Formula  Space group  Case  Functional  Remark  Result
ZnGaInO₄  P2/m  (N_O + Al_Ga) complex, ordered cation arrangement, most stable geometry at each charge q  HSE06  the supercell may bias an open shell's anisotropy; not checked against measurements  lowest of the three principal elastic dipole components, charge +2, Fermi level pinned to the VBM (positive = lattice dilation) 0.1 eV; middle eigenvalue of the elastic dipole tensor, charge state +2, E_F at the valence band maximum (positive for lattice expansion) 8.6 eV; maximum eigenvalue of the elastic dipole tensor P_ij for q = +2 and E_F = E_VBM (positive = expansive) 17.9 eV
amorphous SiO₂ bearing 4.1 OH groups per square nanometer  -  intact adsorbed Mo(NMe2)4, coverage = 0.69/nm2  r2SCAN on r2SCAN+rVV10 geometries  one small patch, and a learned potential made the glass; the surface is metastable, as it has a lower form; at best metastable, as a reacted form is lower  adsorbate-induced vacuum level shift relative to the adsorbate-free surface -0.83 eV